DFT results

A Zn atom (bonded to 4 O at 1.89 to 2.07 Å) in amorphous InGaZnO4 (defect-free, quenched sample 3) was studied in HSE06 on r²SCAN geometries (remark: such values missed their lab check; a learned potential made the glass), where its ⁶⁷Zn quadrupole coupling C_Q (eQV_zz/h) equals -25.8 MHz.